Calculated properties

[HSE] diamond cubic silicon, C(Si)–Au(Si), charge 0, spin 1/2, about Cs symmetry, nucleus: Si with 3 Si at 2.34 to 2.40 Å and 1 Au at 2.47 Å, 3.75 Å from the atom with the most spin, mean of 2 alike (remark: the isotropic part lacks core polarization): ²⁹Si a_iso = -30.5 MHz, ²⁹Si dipolar hyperfine coupling T (A∥ = a_iso + 2T) = -7.10 MHz